Simulation summary

| crystal | space group | case | functional | remark | result |
|---|---|---|---|---|---|
| Ag2AuAsS4 | I-4 | - | r2SCAN meta-GGA | has imaginary modes; may be too low, without LO-TO splitting | high-frequency edge of the phonon DOS 368 cm-1 |
| KY(SeO4)2 | C2/m | - | r2SCAN meta-GGA | has imaginary modes; without LO-TO splitting | highest Γ-point phonon frequency 976 cm-1 |
| Ba2TeF2 | I4/mmm, No. 139 | - | r²SCAN+rVV10 and r²SCAN | - | conduction-band Fröhlich electron–phonon coupling constant 2.91; E_b (electron polaron) 79 meV; polaron effective mass m*_p (electron) 1.3 mₑ; mean longitudinal optical phonon energy 26 meV |
| In2Te2Se | Cc | - | HSE06 with spin–orbit coupling | - | intrinsic electrical conductivity divided by the relaxation time at 900 K 0.00036 ×10¹⁸ per Ω m s |
| Ru2SbAs3 | Pm, No. 6 | - | HSE06 with spin–orbit coupling | - | intrinsic Seebeck coefficient along the least conductive principal axis at 300 K 230 μV K⁻¹; intrinsic Seebeck coefficient along the least conductive principal axis at 600 K 116 μV K⁻¹; intrinsic Seebeck coefficient along the least conductive principal axis at 900 K 55 μV K⁻¹ |
| CsTa(PO4)2 | C2/m, No. 12 | - | r2SCAN meta-GGA | - | nearest-neighbour P–O distance 1.48 Å; nearest-neighbour Ta–O distance 1.94 Å; nearest-neighbour Cs–O distance 3.17 Å |
| In2AlN3 | Cmc2_1, No. 36 | hole-type charge carriers | r²SCAN with spin–orbit coupling | - | Seebeck coefficient (1e+18 cm⁻³ doping, 300 K) 637 μV K⁻¹; Seebeck coefficient (1e+19 cm⁻³ doping, 300 K) 440 μV K⁻¹; Seebeck coefficient (1e+20 cm⁻³ doping, 300 K) 252 μV K⁻¹; Seebeck coefficient (1e+21 cm⁻³ doping, 300 K) 104 μV K⁻¹ |
| InAl2N3 | Cmc2_1, No. 36 | hole-type charge carriers | HSE06 with spin–orbit coupling | - | highest power factor normalised by the relaxation time at 300 K 37 ×10¹⁰ W/(m K² s); highest power factor normalised by the relaxation time at 600 K 70 ×10¹⁰ W/(m K² s); highest power factor normalised by the relaxation time at 900 K 81 ×10¹⁰ W/(m K² s) |